DFT results

- hydroxylated m-HfO$_{2}$($\bar{1}$11) surface with terminal OH, bridging OH and H$_{2}$O coverages of 2.3, 2.3 and 2.3 nm⁻², C atom (bonded to 3 H and C; one of 2 alike) of intact adsorbed iPrOH, coverage 0.76 per nm²: PBEsol ΔSCF on r2SCAN+rVV10 geometries (remark: its lab check passed, but had no case like this) core-level C 1s binding energy (from the vacuum level of the adsorbate-free surface, calibrated to one measured line) 290.18 eV